Compound & Case & Method & Remark & Result \\
\hline
reaction in water in which ClO⁻ oxidizes the Si-H bond of Si(GeH3)3-H (a molecular model of SiGe) & reactants plus 3 explicit H2O, etchant conc. 1 M, multistep oxidative route & ωB97M-V/C-PCM//B3LYP-D4 & this method missed its lab check & ΔGRC relative to isolated reactants (T = 25 °C) 43.4 kJ mol⁻¹; ΔG_TS1 relative to the sum of the isolated reactants (Si–O bond making, T = 25 °C) 41.4 kJ mol⁻¹; ΔGIM relative to the sum of the isolated reactants (adduct intermediate, T = 25 °C) 38.1 kJ mol⁻¹; ΔG(TS2) relative to separated reactants at 25 °C, H–O forms, Si–H breaks and O–Cl breaks 92.3 kJ mol⁻¹; ΔG(separated reactants → product complex) at 25 °C -364.8 kJ mol⁻¹ \\
the aqueous cleavage of the Si-Sb bond of SiF3-SbH2 (a cluster model of antimony-doped silicon) by HF & 3 further explicit waters, etchant at 1 mol/L, associative path & ωB97M-V/C-PCM//B3LYP-D4 & this method missed its lab check & ΔGRC relative to isolated reactants (T = 25 °C) 40.2 kJ mol⁻¹; activation free energy ΔG‡ from the isolated reactants to TS1 at 25 °C (H transfer with formation of the Si-F bond) 40.5 kJ mol⁻¹; Gibbs energy change from the separated reactants to the first intermediate (adduct) at 25 °C 20.2 kJ mol⁻¹; G_rel(TS2) at 25 °C (Si–O bond making, isolated reactants = 0) 64.4 kJ mol⁻¹; G_rel of intermediate 2 (adduct, 25 °C, reference: reactants at infinite separation) 54.3 kJ mol⁻¹; free-energy change from the separated reactants to the third transition state at 25 °C (breaking of the Si-Sb bond and transfer of 2 H) 67.9 kJ mol⁻¹ \\
aqueous H2O2 oxidation, with NH3 participating, of the Ge–Si bond in a cluster mimicking SiGe (GeH(OH)2-SiH3) & microsolvated by 3 additional waters, 1 M etchant with its components preassociated, oxidation via a stepwise route & PBE0-D3(BJ)/SMD//B3LYP-D4 & this method missed its lab check & ΔGRC relative to isolated reactants (T = 25 °C) 15.0 kJ mol⁻¹; activation free energy ΔG‡ from the isolated reactants to TS1 at 25 °C (H transfer with formation of the Si-O bond) 44.8 kJ mol⁻¹; ΔG(INT) vs. separated reactants (bond intact, 25 °C) 38.0 kJ mol⁻¹; Gibbs energy of the second transition state relative to the separated reactants (Ge-O forms, Ge-Si breaks, O-O breaks and 2 H transfers, 25 °C) 49.1 kJ/mol; ΔG(separated reactants → product complex) at 25 °C -421.9 kJ mol⁻¹ \\
wet-chemical oxidation by aqueous ClO⁻ of the Ge-H bond in GeH3-H & oxidation by a one-step mechanism, 1 mol dm⁻³ etchant, 3 explicit water molecules added & PBE0-D3(BJ)/SMD//B3LYP-D4 & this method missed its lab check & ΔGRC relative to isolated reactants (T = 25 °C) 26.0 kJ mol⁻¹; Gibbs energy of the transition state relative to the separated reactants (Ge-O forms, H-O forms, Ge-H breaks and O-Cl breaks, 25 °C) 107.4 kJ/mol; ΔG(separated reactants → product complex) at 25 °C -314.8 kJ mol⁻¹ \\
aqueous oxidation of the Si-H bond of an edge Si(OH)-H group on an H-capped ten-atom silicon cage modelling the Si(100) face, by H2O2 with HF & microsolvated by 3 additional waters, 1 M etchant with its components preassociated, oxidation via a stepwise route & ωB97M-V/SMD//B3LYP-D4 & this method missed its lab check & ΔGRC relative to isolated reactants (T = 25 °C) 23.8 kJ mol⁻¹; G_rel of the 1st TS (Si–O formation with 2-fold H transfer, 25 °C, separated reactants as reference) 71.1 kJ mol⁻¹; ΔGIM relative to the sum of the isolated reactants (adduct intermediate, T = 25 °C) 60.5 kJ mol⁻¹; ΔG of TS2 relative to the separated reactants (H–O formation, Si–H and O–O cleavage, 2 H transfers, 25 °C) 106.6 kJ mol⁻¹; ΔG(separated reactants → product complex) at 25 °C -421.9 kJ mol⁻¹ \\
aqueous Sn(OH)3-OSn(OH)3 + H3PO4 reaction (Sn–O cleavage, SnO2 cluster model) & 4 additional explicit H₂O, etchant at 1 mol L⁻¹, path starting with binding of the new group at the metal center & PBE0-D3(BJ)/SMD//B3LYP-D4 & this method missed its lab check; includes the metal's uptake of water; the metal may hold too few waters; forms with a further bridge, which can be much lower, were left out & ΔGRC relative to isolated reactants (T = 25 °C) -93.9 kJ mol⁻¹; ΔG_TS1 relative to the sum of the isolated reactants (Sn–O bond making, T = 25 °C) -68.5 kJ mol⁻¹; ΔG(separated reactants → intermediate) at 25 °C, with the bond still intact and a new ligand other than water on the metal -107.0 kJ mol⁻¹; ΔG(separated reactants → product complex) at 25 °C -83.7 kJ mol⁻¹ \\
aqueous H2O2 oxidation, with HCl participating, of the Si–Ge bond in a cluster mimicking SiGe (Si(OH)3-GeH3) & microsolvated by 3 additional waters, 1 M etchant with its components preassociated, oxidation via a stepwise route & r2SCAN-D4/SMD//B3LYP-D4 & this method missed its lab check & ΔGRC relative to isolated reactants (T = 25 °C) 9.9 kJ mol⁻¹; G_rel of the 1st TS (Si–O formation with 2-fold H transfer, 25 °C, separated reactants as reference) 50.9 kJ mol⁻¹; ΔGIM relative to the sum of the isolated reactants (adduct intermediate, T = 25 °C) 46.6 kJ mol⁻¹; Gibbs energy at 25 °C of the 2nd TS (forming bond Ge–O, breaking bonds Si–Ge and O–O, one hydrogen transfer) minus that of the separated reactants 42.1 kJ mol⁻¹; ΔG(separated reactants → product complex) at 25 °C -466.7 kJ mol⁻¹ \\
Si–Si bond oxidation by ClO⁻ in water at a SiHF-Si edge site of the H-capped Si10 cage cluster modeling Si(100) & reactants plus 3 explicit H2O, etchant conc. 1 M, multistep oxidative route & LC-ωPBE-D3(BJ)/SMD//B3LYP-D4 & this method missed its lab check & ΔGRC relative to isolated reactants (T = 25 °C) 31.6 kJ mol⁻¹; ΔG_TS1 relative to the sum of the isolated reactants (Si–O bond making, T = 25 °C) 41.8 kJ mol⁻¹; ΔGIM relative to the sum of the isolated reactants (adduct intermediate, T = 25 °C) -1.9 kJ mol⁻¹; Gibbs energy of the second transition state relative to the separated reactants (Si-O forms, Si-Si breaks and O-Cl breaks, 25 °C) 46.5 kJ/mol; ΔG(separated reactants → product complex) at 25 °C -450.3 kJ mol⁻¹ \\
the aqueous cleavage of the P-O bond of PO(OH)2-OPO(OH)2 (a cluster model of phosphosilicate glass) by H3PO4 & 3 further explicit waters, etchant at 1 mol/L, associative path & PBE0-D3(BJ)/SMD//B3LYP-D4 & this method missed its lab check & ΔGRC relative to isolated reactants (T = 25 °C) -40.9 kJ mol⁻¹; activation free energy ΔG‡ from the isolated reactants to TS1 at 25 °C (H transfer with formation of the P-O bond) 72.2 kJ mol⁻¹; ΔGIM relative to the sum of the isolated reactants (adduct intermediate, T = 25 °C) 64.9 kJ mol⁻¹; Gibbs free energy of TS2 (P–O bond cleavage with H transfer) relative to the separated reactants at 25 °C 60.7 kJ mol⁻¹; ΔG(separated reactants → product complex) at 25 °C -34.5 kJ mol⁻¹ \\
the aqueous cleavage of the B-F bond of [BF3-F]⁻ by water (helped by HF) & 3 further explicit waters, etchant at 1 mol/L, direct path with no adduct & LC-ωPBE-D3(BJ)/SMD//B3LYP-D4 & this method missed its lab check & ΔGRC relative to isolated reactants (T = 25 °C) 31.6 kJ mol⁻¹; G(TS) − G(separated reactants) for B–O bond making, B–F bond breaking and 3 H transfers at 25 °C 151.9 kJ mol⁻¹; ΔG(separated reactants → product complex) at 25 °C 49.1 kJ mol⁻¹ \\
the aqueous cleavage of the Ge-Ge bond of GeH3-GeH3 (a cluster model of germanium) by water (helped by H3PO4) & 3 further explicit waters, etchant at 1 mol/L, direct path with no adduct & r2SCAN-D4/SMD//B3LYP-D4 & this method missed its lab check & ΔGRC relative to isolated reactants (T = 25 °C) 23.4 kJ mol⁻¹; ΔG(TS1) vs. separated reactants (Ge-O forms, Ge-Ge breaks, H transfer, 25 °C) 169.2 kJ mol⁻¹; relative Gibbs energy ΔG of the intermediate (bond cleaved, incoming group bound to the central atom, 25 °C, separated reactants as zero) 161.6 kJ mol⁻¹; ΔG(TS2, 2 H transfers) vs. separated reactants at 25 °C 158.6 kJ mol⁻¹; ΔG(separated reactants → product complex) at 25 °C 40.6 kJ mol⁻¹ \\
rupture of the In–O linkage of In(OH)2(H2O)-OIn(OH)2(H2O) (a molecular model of In2O3) in water on attack by HO2⁻ (whose O–O linkage stays intact) & 3 additional explicit H₂O, etchant at 1 mol L⁻¹, path starting with binding of the new group at the metal center & LC-ωPBE-D3(BJ)/SMD//B3LYP-D4 & this method missed its lab check; includes the metal's uptake of water; the metal may hold too few waters; forms with a further bridge, which can be much lower, were left out & ΔGRC relative to isolated reactants (T = 25 °C) -71.2 kJ mol⁻¹; ΔG(separated reactants → In-O cleavage TS3) at 25 °C -33.8 kJ mol⁻¹; ΔG(separated reactants → product complex) at 25 °C -40.2 kJ mol⁻¹ \\
the aqueous cleavage of the Si-O bond of SiF3-OSiH3 (a cluster model of SiO2) by acid hydrolysis with H3O⁺ & 4 further explicit waters, etchant at 1 mol/L, associative path & LC-ωPBE-D3(BJ)/SMD//B3LYP-D4 & this method missed its lab check; probably too high, as the hydronium must stay beside the bond & ΔGRC relative to isolated reactants (T = 25 °C) 28.8 kJ mol⁻¹; ΔG_TS1 relative to the sum of the isolated reactants (Si–O bond making, T = 25 °C) 40.0 kJ mol⁻¹; Gibbs energy change from the separated reactants to the first intermediate (adduct) at 25 °C 34.6 kJ mol⁻¹; ΔG(TS2, 2 H transfers) vs. separated reactants at 25 °C 51.5 kJ mol⁻¹; G_rel of intermediate 2 (adduct, 25 °C, reference: reactants at infinite separation) 38.0 kJ mol⁻¹; ΔG(separated reactants → Si-O cleavage TS3) at 25 °C 53.7 kJ mol⁻¹ \\
the aqueous cleavage of the Al-O bond of AlCl2(H2O)-OAl(OH)2(H2O) (a cluster model of Al2O3) by F⁻ & 3 further explicit waters, etchant at 1 mol/L, a path on which the metal first binds the new group & LC-ωPBE-D3(BJ)/SMD//B3LYP-D4 & this method missed its lab check; includes the metal's uptake of water; the metal may hold too few waters; forms with a further bridge, which can be much lower, were left out & ΔGRC relative to isolated reactants (T = 25 °C) -20.2 kJ mol⁻¹; activation free energy ΔG‡ from the isolated reactants to TS1 at 25 °C (H transfer with formation of the Al-F bond) 15.5 kJ mol⁻¹; ΔG(separated reactants → intermediate) at 25 °C, with the bond still intact and a new ligand other than water on the metal -52.9 kJ mol⁻¹; ΔG_TS2 relative to the free reactants (Al-O breaking, T = 25 °C) -7.5 kJ mol⁻¹; ΔG(separated reactants → product complex) at 25 °C -35.0 kJ mol⁻¹ \\
the aqueous cleavage of the Si-N bond of Si(NHSiH3)2(NH2)-NHSiH3 (a cluster model of silicon nitride) by F⁻ with NH4⁺ & 3 further explicit waters, etchant at 1 mol/L, its parts already together, associative path & ωB97M-V/C-PCM//B3LYP-D4 & this method missed its lab check & ΔGRC relative to isolated reactants (T = 25 °C) 30.3 kJ mol⁻¹; ΔG_TS1 relative to the sum of the isolated reactants (Si–F bond making, T = 25 °C) 55.7 kJ mol⁻¹; Gibbs energy change from the separated reactants to the first intermediate (adduct) at 25 °C -4.8 kJ mol⁻¹; G_rel of intermediate 2 (adduct, 25 °C, reference: reactants at infinite separation) 39.2 kJ mol⁻¹; free energy of the H-transfer transition state TS3 relative to the isolated reactants at 25 °C 52.0 kJ mol⁻¹; relative free energy ΔG of the adduct INT3 at 25 °C with the separated reactants as reference 21.7 kJ mol⁻¹ \\
the aqueous cleavage of the Si-O bond of Si(OH)3-OB(OH)2 (a cluster model of borosilicate glass) by H2PO4⁻ & 3 further explicit waters, etchant at 1 mol/L, associative path & ωB97M-V/C-PCM//B3LYP-D4 & this method missed its lab check & ΔGRC relative to isolated reactants (T = 25 °C) -4.4 kJ mol⁻¹; ΔG_TS1 relative to the sum of the isolated reactants (Si–O bond making, T = 25 °C) 14.0 kJ mol⁻¹; ΔGIM relative to the sum of the isolated reactants (adduct intermediate, T = 25 °C) 12.8 kJ mol⁻¹; Gibbs free energy of TS2 (Si–O bond cleavage with H transfer) relative to the separated reactants at 25 °C 43.9 kJ mol⁻¹; ΔG(separated reactants → product complex) at 25 °C 0.5 kJ mol⁻¹ \\
Si–C bond-breaking reaction of SiF3-CH2SiH3 (a cluster modeling SiC or SiCO) with NH2O⁻ in water & 3 additional explicit water molecules, 1 M etchant, associative mechanism & DLPNO-CCSD(T)/CBS//B3LYP-D4 plus ωB97M-V/SMD solvation & this method missed its lab check & ΔGRC relative to isolated reactants (T = 25 °C) 29.8 kJ mol⁻¹; Gibbs energy change from the separated reactants to the first intermediate (adduct) at 25 °C -46.6 kJ mol⁻¹; G_rel(TS2) at 25 °C (Si–O bond making, isolated reactants = 0) -3.1 kJ mol⁻¹; G_rel of intermediate 2 (adduct, 25 °C, reference: reactants at infinite separation) -10.2 kJ mol⁻¹; G_rel of the 3rd TS (3 H transfers, T = 25 °C, separated reactants as reference) 40.1 kJ mol⁻¹; relative free energy ΔG of the adduct INT3 at 25 °C with the separated reactants as reference -10.5 kJ mol⁻¹ \\
the aqueous cleavage of the Ti-O bond of TiF3-OSi(OH)3 (a cluster model of a silicate of Ti) by water & 3 further explicit waters, in pure water, hydrolysis & LC-ωPBE-D3(BJ)/SMD//B3LYP-D4 & this method missed its lab check; includes the metal's uptake of water; the metal may hold too few waters; forms with a further bridge, which can be much lower, were left out & ΔGRC relative to isolated reactants (T = 25 °C) -36.9 kJ mol⁻¹; ΔG(separated reactants → product complex) at 25 °C -16.1 kJ mol⁻¹ \\
Ge–H bond of GeH2(GeH3)–H, a germanium cluster model, cleaved by HF2⁻ with NH4⁺ in water & 3 extra explicit H2O, [preassociated etchant] = 1 M, direct route, no adduct & LC-ωPBE-D3(BJ)/SMD//B3LYP-D4 & this method missed its lab check & ΔGRC relative to isolated reactants (T = 25 °C) 20.5 kJ mol⁻¹; Gibbs energy of activation Δ‡G from separated reactants (germanium–fluorine bond formation, germanium–hydrogen bond cleavage and hydrogen transfer, T = 25 °C) 131.0 kJ mol⁻¹; ΔG(separated reactants → product complex) at 25 °C 22.2 kJ mol⁻¹ \\
B-O bond-breaking reaction in wet etching of borosilicate glass (modeled as a B(OH)2-OSi(OH)3 cluster) by aqueous OH⁻ & 4 additional explicit water molecules, 1 M etchant, associative mechanism & LC-ωPBE-D3(BJ)/SMD//B3LYP-D4 & this method missed its lab check & ΔGRC relative to isolated reactants (T = 25 °C) -22.6 kJ mol⁻¹; activation free energy ΔG‡ from the isolated reactants to TS1 at 25 °C (H transfer with formation of the B-O bond) 12.1 kJ mol⁻¹; ΔGIM relative to the sum of the isolated reactants (adduct intermediate, T = 25 °C) -30.9 kJ mol⁻¹; ΔG_TS2 relative to the free reactants (B-O breaking, T = 25 °C) 13.3 kJ mol⁻¹; ΔG(separated reactants → product complex) at 25 °C -19.7 kJ mol⁻¹ \\
B-O bond-breaking step in the etching of borosilicate glass by aqueous F⁻ (cluster model B(OH)2-OSi(OH)3) & 2 additional explicit water molecules, 1 M etchant, associative mechanism & ωB97M-V/SMD//B3LYP-D4 & this method missed its lab check & ΔGRC relative to isolated reactants (T = 25 °C) -8.1 kJ mol⁻¹; ΔG_TS1 relative to the sum of the isolated reactants (B–F bond making, T = 25 °C) 17.2 kJ mol⁻¹; ΔGIM relative to the sum of the isolated reactants (adduct intermediate, T = 25 °C) -14.0 kJ mol⁻¹; ΔG_TS2 relative to the free reactants (B-O breaking, T = 25 °C) 57.0 kJ mol⁻¹; ΔG(separated reactants → product complex) at 25 °C -8.8 kJ mol⁻¹ \\
HO2⁻-induced Si–N scission in Si(CH2SiH3)(OH)2-NHSiH3 (a cluster mimicking SiCN) in aqueous medium via a pathway that preserves the reagent's O–O bond & 3 additional explicit water molecules, 1 M etchant, associative mechanism & LC-ωPBE-D3(BJ)/SMD//B3LYP-D4 & this method missed its lab check & ΔGRC relative to isolated reactants (T = 25 °C) -7.4 kJ mol⁻¹; ΔG_TS1 relative to the sum of the isolated reactants (Si–O bond making, T = 25 °C) 35.4 kJ mol⁻¹; Gibbs energy change from the separated reactants to the first intermediate (adduct) at 25 °C 21.6 kJ mol⁻¹; Gibbs energy ΔG of transition state 2 (transfer of hydrogen) relative to the infinitely separated reactants at 25 °C 52.9 kJ mol⁻¹; G_rel of intermediate 2 (adduct, 25 °C, reference: reactants at infinite separation) 32.0 kJ mol⁻¹; ΔG(isolated reactants → TS3) at 25 °C with Si-N bond breaking and H transfer in TS3 35.3 kJ mol⁻¹ \\
HF/H3PO4 etching of the Si–O bond of Si(OH)2–O in the cyclic cluster Si(OH)2O(SiH2O)2 modelling strained SiO2, in aqueous solution & associative reaction path, 1 M etchant as a preformed complex, 3 added explicit waters & PBE0-D3(BJ)/SMD//B3LYP-D4 & this method missed its lab check & ΔGRC relative to isolated reactants (T = 25 °C) 21.2 kJ mol⁻¹; ΔG_TS1 relative to the sum of the isolated reactants (Si–F bond making, T = 25 °C) 52.7 kJ mol⁻¹; ΔGIM relative to the sum of the isolated reactants (adduct intermediate, T = 25 °C) 31.4 kJ mol⁻¹; Gibbs free energy of TS2 (Si–O bond cleavage with H transfer) relative to the separated reactants at 25 °C 38.3 kJ mol⁻¹; ΔG(separated reactants → product complex) at 25 °C -13.1 kJ mol⁻¹ \\
the aqueous cleavage of the Si-N bond of Si(OH)3-NHSiH3 (a cluster model of silicon nitride) by acid hydrolysis with H3O⁺ & 6 further explicit waters, etchant at 1 mol/L, associative path & ωB97M-V/C-PCM//B3LYP-D4 & this method missed its lab check & ΔGRC relative to isolated reactants (T = 25 °C) 10.7 kJ mol⁻¹; ΔG_TS1 relative to the sum of the isolated reactants (Si–O bond making, T = 25 °C) 31.2 kJ mol⁻¹; ΔGIM relative to the sum of the isolated reactants (adduct intermediate, T = 25 °C) 11.7 kJ mol⁻¹; Gibbs free energy of TS2 (Si–N bond cleavage with H transfer) relative to the separated reactants at 25 °C 33.6 kJ mol⁻¹; ΔG(separated reactants → product complex) at 25 °C -46.4 kJ mol⁻¹ \\